Computed values

RuO4 in C2/c by r2SCAN+rVV10 shifted to the HSE06 gap -> onset of direct absorption at 1 per μm 3.63 eV, theoretical onset above band gap 0.09 eV, onset of direct absorption at 10 per μm 3.71 eV, direct absorption at 589 nm 0.00 per μm, efficiency of an ideal solar cell 0.5 μm thick by direct absorption 0.8 %
rhombohedral CaMg2Au2Al2 in R-3m, no. 166 by r2SCAN -> interband ε2 (3 eV) 11, interband ε2 (5 eV) 5.8
rhombohedral Li3PaPu3S8 in R-3m, no. 166 by HSE06 -> theoretical least direct gap 1.18 eV
UFeAs in C2/m by r2SCAN -> band centre from the Fermi level (filled shells, As 4s) -11.71 eV, electrons per atom (filled shells, As 4p) 3.5, band centre from the Fermi level (filled shells, As 4p) -3.95 eV
hexagonal Sc6RuSb2 in P-62m, no. 189 by r2SCAN -> field gradient Vzz (Ru) 7.83 ×10²¹ V/m², field gradient's asymmetry (Ru) 0.07, quadrupole coupling size (Ru) 87.1 MHz, highest NQR line (Ru) 26.1 MHz, field gradient Vzz (Sb) -0.81 ×10²¹ V/m², field gradient's asymmetry (Sb) 0.25
orthorhombic Ag2Te2Se5 in Ima2, no. 46 by r2SCAN+rVV10 -> field gradient Vzz (Ag) 10.5 ×10²¹ V/m², field gradient's asymmetry (Ag) 0.41
tetragonal LaRhGeSi2 in I4mm, no. 107 by r2SCAN -> volume 18.6 Å³/atom
orthorhombic Cs2TlScS4 in Fddd, no. 70 by r2SCAN+rVV10 -> formation energy -1.32 eV/atom